Formula	Symmetry	Theory	Result
C₃₂H₁₆CuF₁₂N₈Sb₂	P1̄, No. 2	r²SCAN+rVV10	plasma frequency 0.24 eV; rms Fermi velocity 0.51 ×10⁵ m/s; resistivity times mean free path 667 ×10⁻¹⁶ Ω m²; lowest plasma frequency 0.08 eV; highest plasma frequency 0.37 eV; resistivity times mean free path along best axis 302 ×10⁻¹⁶ Ω m²
Ni₂Eu	Fd3̄m, No. 227	r²SCAN	absorption of a small sphere in water (400 to 700 nm) 15 μm²/μm³; absorption of a small sphere in water (700 to 1350 nm) 4.6 μm²/μm³
RuV₂	C2/m, No. 12	r²SCAN	absorption of a small sphere in water (400 to 700 nm) 8.0 μm²/μm³; absorption of a small sphere in water (700 to 1350 nm) 3.5 μm²/μm³
Co₃NiTl₂F₁₂	C2/m, No. 12	r²SCAN+U	site moments (Ni) -1.72 μB
Cs3La2PuS6	C2/m	HSE06	theoretical least direct gap 2.69 eV
HAsTeO₅	P2₁/c, No. 14	r²SCAN+rVV10	volume 12.4 Å³/atom
C₁₂H₃₀I₄N₂	C2/m, No. 12	r²SCAN+rVV10 shifted to the HSE06 gap	theoretical onset above band gap 0.00 eV; onset of direct absorption at 10 per μm 2.81 eV; direct absorption at 589 nm 0.00 per μm; efficiency of an ideal solar cell 0.5 μm thick by direct absorption 6.1 %
K2Na3At5	C2/m	r²SCAN+rVV10	mean Bader charge (K) 0.83 e; mean Bader charge (Na) 0.85 e; mean Bader charge (At) -0.84 e